First-principles data

When TiAl3-type TaGa3 ((001) plane strained biaxially by -1.2%) is calculated with PBEsol, the mean in-plane stress, positive in tension is -4.359 GPa.
When α-GaN ((11-20) plane strained biaxially by -0.8%) is calculated with PBEsol (remark: doubtful), the mean in-plane stress, positive in tension is -3.373 GPa.
We ran PBEsol on zinc-blende ZnS ((001) plane strained biaxially by -3%) (remark: doubtful) and found that its mean in-plane stress, positive in tension is -3.267 GPa.